DFT results

WC gives Ba3Ti4O9 (R-3m) a DOS near E_F (about ±0.4 eV) of 0.448 states/eV per atom, a spin polarization around the Fermi energy of 16.52 % and a maximum local spin moment of 0.637 μ_B.
HSE gives a TiTa(0 1 0) slab (Cmmm) (8.0 Å thin film) a theoretical bandgap of 0.00 eV.
r²SCAN predicts that the neutral V_Se defect (site 1 of 8) in TiSnPt₂Se₈ (P3m1) (vs. pure elements, 36 atoms/cell) (remark: doubtful: it includes the strain energy of another functional's geometry) has a defect formation enthalpy ΔH_f of 2.02 eV.
r²SCAN gives TiNb₂Si₂ (P4/mbm) a DOS near E_F (about ±0.2 eV) of 0.254 states/eV per atom.
OFR2 gives the Al_Zn defect (12-fold site) in Hf₃Zn₃N (Fd3̄m) (1 in every 12 substituted) (remark: doubtful: it includes the strain energy of another functional's geometry) a substitutional energy of -0.33 eV.
HSE gives a film with its surfaces parallel to the (112̄0) planes of KZnP (about 10 Å thick, orientation given in the ordered crystal's axes, with rubidium in place of the outermost potassium) an ionization energy of 3.79 eV.
r²SCAN predicts that Li₂HgHF₆ (C2/m) has an atomic volume of 10.7 Å3/atom.
r²SCAN predicts that a RuPt₂Al₄(101̄1) slab (R3̄m) (10.8 Å thin film) has a surface energy σ of 1.92 J/m^2.